Calculated properties

Q: What does PBEsol give for Zr2PbMgS6 [Pmm2] (+1% biaxial strain in the (100) plane) (remark: doubtful: the cells may differ in a second way, such as a distortion that only some of them made, so their differences needn't come from the stated change)?
A: The calculated band-gap energy is 1.39 eV.

Q: What does PBEsol give for GaInSc2Y4N8 [Cm] (-3.6% biaxial strain in the (001) plane, other dimensions held)?
A: The mean NN distance is 2.226 angstrom, the minimum first-shell distance around Ga is 2.153 angstrom and the distance from Ga to its farthest first-shell neighbor is 2.240 angstrom.